DFT results

Compound & Space group & Functional & Calculated band-gap energy [eV] \\
\hline
scandium hafnium oxide ScHfO$_{2}$ & #194 & DFT-HSE06 & 0.00 \\